Computed values

CuTeSeI [P21/c], temperature: 600, bands: hse06, carriers: holes, doping: 19 by strained cells' stresses (r²SCAN+rVV10) → input longitudinal modulus for the AMSET calculation 34 GPa